Calculated properties

We ran DFT-r2SCAN on trigonal Ba3InSn8 in P3m1 and found that its small-sphere absorption in water over the 400–700 nm range is 13 μm²/μm³ and its small-sphere absorption in water over the 700–1350 nm range is 3.1 μm²/μm³.